Computed values

Within r2SCAN+rVV10, the reaction O-H* + O-InMe2* → (O)2InMe* + CH4 (later ligand exchange; following O-H* + InMe3 → O-InMe2* + CH4; the grafted In is bonded to one O and one OH of the surface) on hydroxylated wurtzite ZnO(0001) with 5.6 bridging OH/nm² (lateral cell area of 1.08 nm²) (remark: may be largely strain; the polar slab has an unscreened field) is found to have a zero-point vibrational contribution to the energy of reaction to the separated products of -0.04 eV.